crystal; system; theory; remark; proportion of the valence band edge derived from oxygen states; fractional contribution of zirconium to the conduction band edge; fractional contribution of strontium to the conduction band edge; fractional contribution of oxygen to the conduction band edge
perovskite SrZrO3; (001) film at 0% biaxial strain, space group Pnma; r²SCAN+rVV10; not checked against measurements; 0.95; 0.85; 0.08; 0.07